Nb3TiC2Ge2 (P3m1)
functional: DFT-r2SCAN
basal-plane resistivity due to electron-phonon scattering at room temperature: 31.79 μΩ-cm
ρ_c (phonon-limited, 300 K): 55.24 μΩ-cm
electron-phonon coupling strength λ: 0.800
electron MFP at room temperature: 4.117 nm

LuIr2Al3 (P6/mmm)
functional: DFT-r2SCAN
basal-plane resistivity due to electron-phonon scattering at room temperature: 33.35 μΩ-cm
ρ_c (phonon-limited, 300 K): 9.788 μΩ-cm
electron-phonon coupling strength λ: 0.571
electron MFP at room temperature: 7.720 nm

SrTi2Pt2 (I4/mmm)
functional: DFT-r2SCAN
basal-plane resistivity due to electron-phonon scattering at room temperature: 20.33 μΩ-cm
ρ_c (phonon-limited, 300 K): 36.71 μΩ-cm
electron-phonon coupling strength λ: 0.242
electron MFP at room temperature: 8.441 nm

CaMgAu2Si (I-4m2), on the lattice of CaMgAu2Al
functional: DFT-r2SCAN
basal-plane resistivity due to electron-phonon scattering at room temperature: 32.77 μΩ-cm
ρ_c (phonon-limited, 300 K): 35.68 μΩ-cm
electron-phonon coupling strength λ: 0.759
electron MFP at room temperature: 3.990 nm

Co2ZnGe2 (P-3m1)
functional: DFT-r2SCAN
basal-plane resistivity due to electron-phonon scattering at room temperature: 13.55 μΩ-cm
ρ_c (phonon-limited, 300 K): 25.50 μΩ-cm
electron-phonon coupling strength λ: 0.297
electron MFP at room temperature: 7.744 nm

Ru2Pt (P63/mmc)
functional: DFT-PBEsol
basal-plane resistivity due to electron-phonon scattering at room temperature: 11.50 μΩ-cm
ρ_c (phonon-limited, 300 K): 14.29 μΩ-cm
electron-phonon coupling strength λ: 0.514
electron MFP at room temperature: 4.713 nm

CuAl7 (P4/mmm)
functional: DFT-PBEsol
basal-plane resistivity due to electron-phonon scattering at room temperature: 4.322 μΩ-cm
ρ_c (phonon-limited, 300 K): 5.177 μΩ-cm
electron-phonon coupling strength λ: 0.450
electron MFP at room temperature: 14.07 nm

W2Ti2Ge3Si5 (P4mm)
functional: DFT-r2SCAN
basal-plane resistivity due to electron-phonon scattering at room temperature: 17.91 μΩ-cm
ρ_c (phonon-limited, 300 K): 24.67 μΩ-cm
electron-phonon coupling strength λ: 0.359
electron MFP at room temperature: 9.357 nm